| Formula | Space group | System | Functional | Remark | Result |
|---|---|---|---|---|---|
| Ni3AlAg2Cu9 | Cm | - | r²SCAN | - | mass density 8.967 g/cm^3; nearest-neighbor distance averaged over all atoms 2.503 angstrom; lattice constant a 4.489 angstrom; b 7.782 angstrom; c-axis lattice parameter 10.61 angstrom; lattice angle β of the conventional cell 98.05 degrees |
| La2FeMoCu2Al10 | C2 | - | GGA-PBEsol | - | avg. distance from Fe to its 7 NNs 2.449 angstrom; avg. distance from Mo to its 7 NNs 2.574 angstrom |
| NbIr7 | Fm-3m | neutral C_i center, 32-atom cell | OFR2 | - | DOS within ~0.4 eV of E_F 0.736 states/eV per atom |
| VMoO5 | P4/n | Zr_Mo center, 1 in 4 | LDA | - | DOS within ~0.4 eV of E_F 0.210 states/eV per atom; total spin moment per cell 0.000 μB; max. atomic spin moment m_s 0.000 μB |
| MgPt2Si2 | C2/m | neutral V_Pt center, 30-atom cell | HSE | - | DOS within ~0.4 eV of E_F 0.238 states/eV per atom |
| La2Zn5Sn | P21/m | neutral La_i center, 32-atom cell, from the pure elements | HSE | doubtful: it includes the strain energy of another functional's geometry | E_f 1.04 eV |
| MgYPd4Sn2 | R-3m | (10-10) surface, 6.7 Å film | GGA-PBEsol | - | DOS within ~0.2 eV of E_F 0.552 states/eV per atom |
| Sb2S3 | P-1 | Ge_Sb center (site 3 of 4), 1 in 16 | rVV10 | - | substitution energy 0.75 eV |
| Ta2TiSiC4 (11-20) surface | P3m1 | 6.5 Å film | HISS | - | WF 3.84 eV |
| RhCu5 | C2/m | - | GGA-PBEsol | - | computed energy band gap 0.00 eV |
| PbMn2I6 | C2/m | - | HSE12s | - | computed energy band gap 3.43 eV |
| Mg3HfPd4 (110) surface | P4/mmm | 6.9 Å film | r²SCAN | - | WF 4.13 eV |
| Ga2NAs | R3m | (11-20) surface, 7.2 Å film | r²SCAN+rVV10 | doubtful: it includes the strain energy of another functional's geometry | γ_surf 0.42 J m⁻² |
| Nb | Im-3m | Fe substituting for Nb, 1 in 32 | MACE-MPA-0 (machine-learned potential) | - | substitution energy -0.06 eV |
| VNbO4 | P2/c | (001) surface, 7.5 Å film | r²SCAN | - | γ_surf 1.49 J m⁻² |
| B2 NiMn | - | Pt_Mn center, 1 in 16 | LDA | doubtful: it includes the strain energy of another functional's geometry | substitution energy -1.40 eV |